First-principles data

- NbIr₂Al₆ (Fmmm): PBEsol+DMFT computed band-gap energy 0.00 eV
- Ni₄AgGa (Cmmm): r2SCAN+rVV10 D(E) averaged from about 0.2 eV below to about 0.2 eV above EF 1.177 states/eV per atom